Simulation summary

crystal & symmetry & system & functional & remark & calculated band gap [eV] \\
\hline
HgGa2Se2 & - & (010) film, about 9 Å thick ({11-20} on the underlying hexagonal axes) & HSE06 hybrid DFT & - & 1.40 \\
Pt3In8Ga & Pm-3m & (111) surface, 11.1 Å film & r2SCAN+SOC & - & 0.00 \\
CoNi2 & - & slab model of the (001) surface, about 10 Å thick, with ruthenium in place of the outermost nickel & HSE06 hybrid DFT & - & 0.00 \\
Ga6Al4P8SbAs & Pm & - & B3LYP & - & 1.66 \\
MgHfPt2Sb2 & I-42d & (110)-oriented surface, 11.1 Å thin film & DFT-LDA & - & 0.00 \\
ScPd2Ga & P63/mmc & (11-20) surface, 10.6 Å film & BEEF-vdW & - & 0.00 \\
LaYSc2O8 & Cm & - & r2SCAN-L & - & 3.49 \\
LaScSe2 & R-3m & (11-20) surface, 7.9 Å film & HSE12s & - & 0.00 \\
RuOsPO5 & C2/c & - & DFT (PBEsol) & - & 0.00 \\
WCrB & Pnma & (001)-oriented surface, 10.6 Å thin film & DFT (PBEsol) & - & 0.00 \\
ZrTiAs2 & P-3m1 & - & HSE06 hybrid DFT & - & 0.00 \\
SrLa4Se5 & I4/mmm & (110)-oriented surface, 6.0 Å thin film & HSE06 hybrid DFT & - & 0.00 \\
CdHgZn3Te5 & Cm & - & HSE06 hybrid DFT & - & 1.41 \\
Rb5KAsBi & P3m1 & - & HSE06 hybrid DFT & - & 0.26 \\
FeCN2 & P63/mmc & (11-20)-oriented surface, 7.6 Å thin film & PBEsol+DMFT & not the ground state & 1.61 \\
CdZn3Te4 & Cm & (010)-oriented surface, 8.7 Å thin film & HISS+SOC & - & 2.68 \\